Computed values

Within r2SCAN, from the Fermi surface, HfNb2H4 (I4_1/a) is found to have a mean plasma frequency of 3.63 eV.
Be(CN)2 (P-43m) was studied in r2SCAN, of the electrons alone, where its refractive index equals 1.536 and its birefringence equals 0.000.
Within r2SCAN+rVV10, CsKAu2 (P-6m2) is found to have a width of the hyperbolic range of photon energy of 0.49 eV, a chroma C* of 11, a lightness L* of 62, a redness a* of 6, a yellowness b* of 10 and a least plasma energy over polarisations of 1.46 eV.
Within HSE06, PtSnS (P213) is found to have a calculated band gap of 1.1 eV.